Computed values

With HSE12s, we obtain for ordered In0.5Al0.25Ga0.25Se in P1 (remark: doubtful: it includes the strain energy of another functional's geometry) an energy of mixing from InAlSe2 and InGaSe2 in the P-1 structure of 0.978 meV/atom.